DFT results

formula; symmetry; system; functional; theoretical E_gap [eV]; measured
(100)-oriented orthorhombic InGa₂As₃ surface; Imm2; film thickness 4.1 Å; PBE0@PBE; 2.9; -
(0001)-oriented hcp Lu surface; -; film thickness 21.9 Å; WC; 0.0; bulk Lu (P63/mmc): band gap = 0 eV (a metal, no gap)
trigonal PbSnP₂; P3m1; -; PBE+D3(BJ); 0.5; -
InAl4P3As2; Cm; (010) surface, 4.0 Å film; HSE06; 2.8; -